- TaNbP2 in P3m1: DFT (LDA) V/N 18.5 Å3/atom